r²SCAN predicts that W on the Sb site in TaSbO5 in Amm2 (1 in 4) (remark: doubtful) has a net spin moment of the cell of 0.405 μB and a largest spin moment on one atom of 0.151 μB.
vdW-DF-cx predicts that Co on the Mn site in LiMnPO4 (lithium manganese phosphate) in I-4 (1 in 5) has a net spin moment of the cell of 23 μB and a largest spin moment on one atom of 4.556 μB.
GGA-PBEsol gives B on the Zn site in ordered Cd0.5Zn0.5Te in P3m1 (under +1.5% of biaxial strain in the (0001) plane, 1 in 9) (remark: doubtful) a net spin moment of the cell of 0.498 μB and a largest spin moment on one atom of 0.069 μB.
mBJ predicts that C substituting for N in InYAl2N4 in P-42m (25% C) has a net spin moment of the cell of 1 μB and a largest spin moment on one atom of 0.403 μB.
r²SCAN gives Sb substituting for Si in HfSiO4 in I41/amd (1 in 8) a net spin moment of the cell of 1 μB and a largest spin moment on one atom of 0.136 μB.
revTPSS gives Ga on the Ge site (4-fold site) in SnGe4SiN8 in C2/m (1 in 8) a net spin moment of the cell of 0.939 μB and a largest spin moment on one atom of 0.102 μB.
MS2 gives Se substituting for I in CsICl2 in R-3m (1 in 8) a net spin moment of the cell of 1 μB and a largest spin moment on one atom of 0.446 μB.
LDA gives a neutral F vacancy in NaAuF4 (sodium tetrafluoroaurate) in I4/mcm (24-atom cell) (remark: doubtful) a net spin moment of the cell of 0.999 μB.
GGA-PBEsol predicts that In substituting for Li (next to 4 Bi and 4 Li) in cubic Li3Bi in Fm-3m (2.08% In) (remark: doubtful: the moment doesn't fit the electron count, so bands are partly filled on this k-mesh) has a net spin moment of the cell of 0.747 μB and a largest spin moment on one atom of 0.068 μB.
GGA-PBEsol predicts that a neutral Li antisite on the Sb site in alpha-lithium antimonide (24-atom cell) (remark: doubtful: the moment doesn't fit the electron count, so bands are partly filled on this k-mesh) has a net spin moment of the cell of 1.851 μB and a largest spin moment on one atom of 0.046 μB.
PBE+D4 gives Au on the Zn site in rutile zinc fluoride in P42/mnm (1 in 8) a net spin moment of the cell of 1 μB and a largest spin moment on one atom of 0.649 μB.
GGA-PBE predicts that Hg on the In site (site 2 of 2) in Sc2In2AlGaN6 in Pmm2 (1 in 4) (remark: doubtful: the moment doesn't fit the electron count, so bands are partly filled on this k-mesh) has a net spin moment of the cell of 0.540 μB and a largest spin moment on one atom of 0.055 μB.
LAK predicts that a neutral Na vacancy (10-fold site) in Ag3Na5O4 in I4/mmm (24-atom cell) has a net spin moment of the cell of 0.980 μB and a largest spin moment on one atom of 0.241 μB.
GGA-PBE predicts that Zn on the Sc site in ScPO4 (scandium phosphate) in I-4 (1 in 4) has a net spin moment of the cell of 1 μB and a largest spin moment on one atom of 0.087 μB.
GGA-PBEsol predicts that a neutral N antisite on the Cl site in H12CrN4Cl2I in C2/m (40-atom cell) has a net spin moment of the cell of 4 μB.
RPBE predicts that a neutral Ga antisite on the As site in zinc-blende gallium arsenide (32-atom cell) (remark: doubtful: the moment doesn't fit the electron count, so bands are partly filled on this k-mesh) has a net spin moment of the cell of 0.888 μB and a largest spin moment on one atom of 0.127 μB.
GGA-PBEsol predicts that a neutral Hf vacancy in ordered Hf0.5Zr0.5O2 in C2/m (36-atom cell) has a net spin moment of the cell of 3.999 μB and a largest spin moment on one atom of 0.638 μB.
GGA-PBEsol predicts that a neutral N vacancy (site 3 of 6) in InAl5N6 in Cm (36-atom cell) (remark: doubtful: the moment doesn't fit the electron count, so bands are partly filled on this k-mesh) has a net spin moment of the cell of 0.776 μB and a largest spin moment on one atom of 0.055 μB.
GGA-PBE predicts that a neutral Cd vacancy (site 2 of 2) in Cd2ZnTe3 in P3m1 (24-atom cell) (remark: doubtful: the moment doesn't fit the electron count, so bands are partly filled on this k-mesh) has a net spin moment of the cell of 0.740 μB and a largest spin moment on one atom of 0.054 μB.
GGA-PBEsol gives P on the S site in a sheet of InS (indium monosulfide) (25% P) (remark: doubtful) a net spin moment of the cell of 0.361 μB and a largest spin moment on one atom of 0.067 μB.
GGA-PBEsol gives a neutral W vacancy in CsNbWO6 in Imma (36-atom cell) a net spin moment of the cell of 6 μB and a largest spin moment on one atom of 0.623 μB.
rev-vdW-DF2 gives a neutral Mo antisite on the S site (site 3 of 3) in WMoS3Te in P3m1 (24-atom cell) a net spin moment of the cell of 2 μB and a largest spin moment on one atom of 1.572 μB.
optB88-vdW gives Zr substituting for Y in LaYAl2O6 in R32 (1 in 4) a net spin moment of the cell of 0.997 μB and a largest spin moment on one atom of 0.628 μB.
PW91 gives a neutral Si vacancy (site 5 of 5) in SnSi5 in P31m (36-atom cell) (remark: doubtful) a net spin moment of the cell of 0.250 μB and a largest spin moment on one atom of 0.035 μB.